Computed values

Calculations on substitutional S on the Si site at the (4,4) quadruple Shockley stacking fault on the (0001) plane in hexagonal silicon carbide (No. 186) (4H polytype, Zhdanov numbers counted towards the Si face, charge 0, relative to its cubic site in the bulk) with PBEsol on rescaled r2SCAN geometries (VASP) (remark: not checked against measurements; a lower structure may be missing) yield a site energy E_site in hexagonal (ABA) stacking at a distance of 0.9 Å from the central plane of the fault in the anion-face direction of 0.005 eV, a segregation energy in a cubic-stacked layer 1.6 Å from the fault centre towards the cation face of -0.068 eV and a relative energy of the site in a cubic-stacked layer 3.5 Å from the fault centre towards the anion-terminated face of -0.128 eV. Calculations on interstitial He at the coherent twin boundary on (111) in Ge (Fd-3m) (charge 0, relative to its lowest site in the bulk) with HSE06 on r2SCAN geometries (VASP) (remark: not checked against measurements) yield an E_site at d = 0.0 Å from the fault center (next to 6 Ge) of -0.274 eV. Calculations on substitutional B on the Si site at the (111) extrinsic stacking fault in cubic silicon (No. 227) (charge -1, relative to its site in the bulk) with PBEsol on rescaled r2SCAN geometries (VASP) (remark: not checked against measurements) yield a site energy at 1.2 Å from the fault center (cubic stacking) of 0.010 eV, an E_site at d = 2.0 Å from the fault center (hexagonal layer) of 0.038 eV and a site energy at 5.1 Å from the fault center (cubic stacking) of 0.009 eV. Calculations on Te substituting for As at an intrinsic stacking fault (ISF) on (111) in cubic gallium arsenide (No. 216) (charge +1, relative to its site in the bulk on the polar fault's lower-energy side) with r2SCAN (VASP) (remark: not checked against measurements; uncertain by about 0.005 eV from the potential step across the fault) yield a site energy E_site in hexagonal (ABA) stacking at a distance of 0.4 Å from the central plane of the fault in the anion-face direction of -0.046 eV, an E_seg (hexagonal stacking, 2.9 Å from the fault midplane toward the cation face) of -0.032 eV, a relative energy of the site in a cubic-stacked layer 3.7 Å from the fault centre towards the anion-terminated face of -0.012 eV and a relative energy of the site in a cubic-stacked layer 10.2 Å from the fault centre towards the anion-terminated face of 0.002 eV. Calculations on interstitial helium at an intrinsic stacking fault on the (111) plane of cubic aluminum (No. 225) (relative to its lowest site in the bulk) with RPBE on rescaled r2SCAN geometries (VASP) (remark: not checked against measurements) yield an E_site at d = 1.3 Å from the fault center (next to 3 Al) of -0.265 eV.